## Mo-site-doped 2H-MoTe2 (P63/mmc) with an atomic ratio Nb/(Mo + Nb) of 4.17% (5.4×10²⁰ cm⁻³), bulk layered crystal, periodic array of neutral dopants, at the undoped r2SCAN+rVV10 lattice, no spin-orbit coupling
HSE06 on r2SCAN+rVV10 geometries results
remark: not checked against measurements
free-hole density normalized to the dopant density (p/N_dop): 1
computed EC − EV of the undoped host: 1.180 eV

## HfS2 (P-3m1) with 1.04% N substitution for S (3.1×10²⁰ cm⁻³), bulk layered crystal, periodic array of neutral dopants, at the undoped r2SCAN+rVV10 lattice, no spin-orbit coupling
r2SCAN on r2SCAN+rVV10 geometries results
remark: not checked against measurements
free-hole density normalized to the dopant density (p/N_dop): 1

## Be_B-doped cubic BN (F-43m) at 3.12% B-site occupancy (2.7×10^21 cm^-3), periodic array of neutral dopants, at the undoped r2SCAN lattice, no spin-orbit coupling
DFT (r2SCAN) results
remark: not checked against measurements
free-hole density normalized to the dopant density (p/N_dop): 1

## BAs (space group F-43m) doped with Cd to 1.1×10²¹ cm⁻³ (3.12% substitution of B), periodic array of neutral dopants, at the undoped r2SCAN lattice, no spin-orbit coupling
TASK on r2SCAN geometries results
remark: not checked against measurements; one dopant per cell can't show mixed charge states
free-hole density normalized to the dopant density (p/N_dop): 1